the gas-phase dissociation HCOCl⁺ → ClCO⁺ + H
functional: ωB97M-V//ωB97X-D3(BJ)
remark: not checked against measurements
dissociation energy (T = 0 K): 0.84 eV

dissociation of GeFI3⁻ into GeI3⁻ and F in the gas phase
functional: ωB97M-V//ωB97X-D3(BJ)
remark: not checked against measurements
dissociation energy (T = 0 K): 3.50 eV

gas-phase dissociation Ge(CH2Ph)Cl3⁻ → GeCl3 + CH2Ph⁻
functional: ωB97M-V//ωB97X-D3(BJ)
remark: not checked against measurements
dissociation energy (T = 0 K): 3.40 eV

gas-phase dissociation FeCpCl⁻ → FeCl + Cp⁻
functional: ωB97M-V//ωB97X-D3(BJ)
remark: not checked against measurements; a ground state's spin is unsure
dissociation energy (T = 0 K): 3.40 eV

the gas-phase dissociation POF3⁻ → PF3 + O⁻
functional: ωB97M-V//ωB97X-D3(BJ)
remark: not checked against measurements
dissociation energy (T = 0 K): 4.11 eV

gas-phase fragmentation of SiF2Cl⁺ to Cl⁺ and neutral SiF2
functional: ωB97M-V//ωB97X-D3(BJ)
remark: not checked against measurements
dissociation energy (T = 0 K): 7.01 eV

gas-phase fragmentation of ZrCl(NH2)⁺ to Cl⁺ and neutral Zr(NH2)
functional: ωB97M-V//ωB97X-D3(BJ)
remark: not checked against measurements; a ground state's spin is unsure
dissociation energy (T = 0 K): 11.62 eV

gas-phase dissociation AlMe(OMe)2⁻ → AlMe(OMe) + OCH3⁻
functional: ωB97M-V//ωB97X-D3(BJ)
remark: not checked against measurements; the ion is at best metastable
dissociation energy (T = 0 K): 3.32 eV